r²SCAN+D3(BJ) gives TaNO2F6 (C2/m) (at 1 GPa) a volume of 12.7 Å³ per atom. r²SCAN predicts that AlLiSe2 (I-42d) has a volume of 23.1 Å³ per atom. rev-vdW-DF2 predicts that NbHfS3Te (P3m1) has a volume of 22.1 Å³ per atom. MACE-MPA-0 (machine-learned potential) predicts that In2Au3PdCa2 (P3m1) ((0001)-plane biaxial strain: +2%) has a volume of 23.1 Å³ per atom.